Computed values

Calculations on As26Ga27N (No. 216) with DFT-HSE06 yield a theoretical band gap of 0.6 eV. Calculations on Ba2ClCuO2 (No. 166) with DFT-HSE06 yield a theoretical band gap of 3.9 eV. With DFT-HSE06, we obtain for PoS15Zn16 (No. 217) a theoretical band gap of 2.8 eV.